Crystal	Space group	Case	Functional	Remark	Result
SiCl2I adsorbed on Si-terminated hexagonal MoSi2(10-11)	-	-	r²SCAN+rVV10//rev-vdW-DF2	the same calculation in rev-vdW-DF2 missed its lab check; the surface itself rearranges; some starts fell apart, so it may be short-lived	energy of formation from HCl(g), SiH4(g), HI(g) and H2(g) -3.50 eV
clean CoSi2(111) surface with Si–Co–Si trilayer termination	-	surface Co atom (bonded to 7 Si, and to Zn of the adsorbate; 0.6 Å below the adsorbate-free surface's top heavy atom; one of 2 alike) beside reacted ZnEt2 (split into C2H5Zn (on Co and Si) and C2H5 (on Si)), at a coverage of 0.91/nm²	r²SCAN on r²SCAN+rVV10 geometries	other products may be lower	ground-state Bader charge of Co -1.08 e; final-state Bader charge of Co, including the core-hole charge -0.78 e
TaN(10-11) surface reaction Ta(NH)Br4* → Ta(NH)Br3* + Br* (ε phase, N-terminated slab)	-	-	optB88-vdW//rev-vdW-DF2	the same calculation in rev-vdW-DF2 missed its lab check	transition-state energy relative to the adsorbed reactant 0.04 eV
CHCHCHC on Mo(110)	-	-	rev-vdW-DF2	-	net QTAIM charge on the adsorbate -1.67 e; ΔΦ upon adsorption (1 adsorbate per 1.12 nm²) -0.32 eV; highest harmonic vibrational frequency of the adsorbate 3037 cm⁻¹
amorphous In2O3	-	H atom (of a hydroxyl; nearest O at 1.004 and 1.56 Å; its O has In at 2.19 Å (which has 5 O), In at 2.24 Å (7 O), In at 2.28 Å (6 O)) at interstitial H (charge -1; as a hydroxyl; nearest metals In at 2.4 Å, In at 2.5 Å, In at 2.6 Å, In at 2.8 Å and In at 3.1 Å)	r2SCAN	such values missed their lab check, which had only other elements; a learned potential made the glass; the structure isn't a minimum in HSE06; metals trap two of the electrons, and in HSE06 such forms are almost never as stable as charge +1; includes a lasting rearrangement of the glass	²H C_Q 0.183 MHz; EFG asymmetry parameter η 0.10
β-Si3N4(0001) with 6.0 NH2 and 6.0 NH per nm²	-	reaction N-H* + ZnEt2 → N-ZnEt* + C2H6 (first ligand exchange), 1.50 nm² cell	transition-state theory on rev-vdW-DF2//r²SCAN+rVV10	r2SCAN+rVV10 missed its lab check on barriers	log10 r (r in s⁻¹ per free site), from the gas phase at 1 Torr and 100 °C -8.7; log10 r (r in s⁻¹ per free site), from the gas phase at 1 Torr and 200 °C -6.8; log10 r (r in s⁻¹ per free site), from the gas phase at 1 Torr and 300 °C -5.5; log10 r (r in s⁻¹ per free site), from the gas phase at 1 Torr and 400 °C -4.6; log10 of the rate coefficient in s⁻¹ for crossing the barrier out of the adsorbed state at 100 °C -2.6; log10 of the rate coefficient in s⁻¹ for crossing the barrier out of the adsorbed state at 200 °C 0.6
CH3CCH adsorbed on Si-terminated IrSi(011) (axes b < a < c)	-	-	detailed balance with unit sticking on RPBE//rev-vdW-DF2	the same calculation in rev-vdW-DF2 missed its lab check on binding energies	log₁₀ of the desorption rate coefficient in s⁻¹ at 200 °C 4.8; log₁₀ of the desorption rate coefficient in s⁻¹ at 300 °C 7.1; log₁₀ of the desorption rate coefficient in s⁻¹ at 400 °C 8.7
amorphous In-Ga-Zn oxide (In:Ga:Zn = 1:3:2)	-	O atom (bonded to 2 Ga and 2 Zn; 3.49 Å from the defect) at an O vacancy (charge +2; the missing O was bonded to 2 In and 1 Zn; nearest metals In at 2.2 Å, In at 2.5 Å, Zn at 2.7 Å, Ga at 3.4 Å and Ga at 3.5 Å)	r2SCAN	not checked against measurements; a learned potential made the glass; includes a lasting rearrangement of the glass; without the cell's charged background, about 0.2 eV higher per unit of positive charge; with the core hole its sign may differ	initial-state contribution to the O 1s binding energy shift from the average over O atoms in the defect-free film 0.44 eV; initial-state O 1s core-level binding energy shift relative to the same atom in the defect-free structure 0.31 eV
aqueous [Mg(C6H4O2)(H2O)4]	-	octahedral, singlet, ligand bound by 2 phenolic O; ligand, in any protonation state: catecholate	B3LYP-D4/C-PCM with no outer waters	-	highest normal-mode frequency (harmonic) 3846 cm⁻¹
α-Ga2O3	R-3c	N on O's site, charge -1, no free-carrier scattering, averaged over directions	HSE06 (partly with r²SCAN force constants) + T-matrix and Boltzmann transport	the same calculation in r2SCAN missed its lab check on dopants that give free carriers; the defect's scattering is probably a little low	lattice thermal conductivity (LTC) with 1 × 10^17 defects/cm^3 at T = 300 K 14.7 W/(m·K); phononic thermal conductivity at 300 K with 1 × 10¹⁸ defects per cubic centimeter 14.7 W/(m·K); lattice thermal conductivity κ_l (300 K, 1e19 defects/cm³) 14.7 W/(m·K); lattice thermal conductivity κ_L (300 K, 1e20 defects/cm³) 14.4 W/(m·K); κ_ph (T = 300 K, n_def = 1 × 10²¹ cm⁻³) 12.3 W/(m·K)
Pb atom dissolved interstitially in amorphous Si3N4	-	charge q = +2, E_F − E_VBM = E_g/2, mean of the per-cell minimum-energy sites	HSE06 on r²SCAN geometries	not checked against measurements; a learned potential made the glass; the guest binds to a flaw of the glass in some cells	insertion energy relative to an isolated Pb atom -0.27 eV
V_O in amorphous Ga-Zn-O (Ga:Zn = 1:2 at. ratio)	-	mean over samples, Fermi level at the conduction band minimum, against ½O2	r2SCAN	a learned potential made the glass; not checked against measurements	E_form,min + E_mig (long-range), charge +2 4.27 eV
SiMe4 adsorbed on TiN(111), with a full layer of O in the places of the next N, and H on one O in three	-	coverage 1.08 per nm², intact	r²SCAN+rVV10	an idealized termination	surface deformation energy 0.00 eV; E_def(adsorbate) 0.05 eV; interaction energy of the deformed adsorbate and surface -0.57 eV; change in nonlocal dispersion energy on adsorption -0.35 eV
monoclinic ZrO2	P21/c	F on O's site next to interstitial H, charge +1, spin 1/2, on the O site with 3 Zr at a mean 2.09 Å, about C1 symmetry, nucleus: Zr with 7 O at 2.08 to 2.25 Å, 3.25 Å from the atom with the most spin	HSE06	hardly checked against measurements for such a metal; this charge is never the stable one; the orbital term is left out, and may be large; the isotropic part lacks core polarization	⁹¹Zr dipolar hyperfine term T (A∥ = a_iso + 2T) -4.95 MHz
SiH3(NMe2) adsorbed on fluorinated monoclinic HfO2(001), with 7.6 bridging F per nm²	-	coverage 0.95 per nm², reacted: split into SiC2H8N (on Hf and O) and H (on Hf), 1 Si-H bond opened	r²SCAN+rVV10	not checked against measurements; one of several forms of this termination; the surface is metastable, as it has a lower form; other products may be lower	energy of reactive adsorption from the gas phase, negative for exothermic adsorption -1.36 eV
Mn substituting for Ir at the Σ5 (310)[001] symmetric tilt grain boundary in CsCl-type IrAl	-	one solute atom per 0.85 nm²	r2SCAN	not checked against measurements	solute-induced change in the work of separation per solute atom in the Rice-Wang model, lowest-energy site on either fracture surface (negative = embrittling) -0.88 eV; ΔW_sep per unit area with the solute on its preferred fracture surface, at the most stable site -0.17 J m-2; fracture-surface segregation energy, lowest over the sites of both surfaces, relative to substitutional solute in bulk IrAl (negative = attractive) -1.05 eV
reaction CHC* → C2* + H* on Al3Sc(111)	-	-	non-spin-polarized r²SCAN+rVV10//rev-vdW-DF2 in VASP	the same calculation in rev-vdW-DF2 missed its lab check; these minima needn't be the lowest	forward barrier height from the neighboring reactant-side minimum to the saddle point 0.790 eV; reverse barrier height measured from the first local minimum past the saddle point 1.035 eV
diamond cubic Si	No. 227	interstitial gold (Au_i)	HSE06	a lower state may be missing; spin-orbit coupling matters here, and is left out; a less sure level; may be too deep; less sure for a partly filled d or f shell; this method missed its lab check	(+/0) level relative to the valence band maximum 1.02 eV; (+/0) level's depth below the conduction band minimum 0.12 eV
amorphous Al2O3 with a surface fluorine density of 7.2 nm⁻²	-	Cl atom (bonded to Ti, and to Al of the surface; Cl-Ti 2.66 Å, Cl-surface Al 2.30 Å) of intact adsorbed TiCl4, at a coverage of 0.90/nm²	PBEsol ΔSCF on r²SCAN+rVV10 geometries	not checked against measurements; one small patch, and a learned potential made the glass; the surface is metastable, as it has a lower form; partly dissociated, with a bond stretched by over 18%; a bond of the surface opens	chemical shift ΔE_b of the chlorine 2p3/2 binding energy relative to chlorine bonded to titanium in TiCl4 vapour -0.04 eV
one iodine atom incorporated on the molybdenum sublattice of Mo3Si at 4.1 Å below the silicon-terminated (110) face	-	-	RPBE on rescaled rev-vdW-DF2 geometries	the same calculation in rev-vdW-DF2 missed its lab check on pure metals	substitution energy of I for Mo (I referenced to gas-phase HI minus ½ H2, Mo to solid Mo) 5.65 eV
dissociative electron ionisation of an isolated MgCl(OH) molecule into MgCl⁺, neutral OH and 2 outgoing electrons	-	-	CCSD(T)//ωB97X-D3(BJ)	not checked against measurements	thermodynamic threshold (T = 0 K) 12.42 eV
HfRuSi	No. 46	geometry optimized at the r²SCAN level, axis convention c < a < b	r²SCAN+SOC	-	G/A (ballistic) across (111) 0.277 ×10¹⁵ S/m²
the gas-phase abstraction TiI4 + SiH3 → TiI3 + SiH3I	-	-	PBE0-D3(BJ)//ωB97X-D3(BJ)	the same calculation in ωB97M-V missed its lab check on transition metals' reaction enthalpies	ΔH of reaction at 298 K -79.7 kJ/mol
the gas-phase dissociative ionization e⁻ + AlH(OiPr) → AlH⁺ + OiPr + 2 e⁻	-	-	B2GP-PLYP-D3(BJ)//ωB97X-D3(BJ)	not checked against measurements	thermodynamic threshold (T = 0 K) 11.69 eV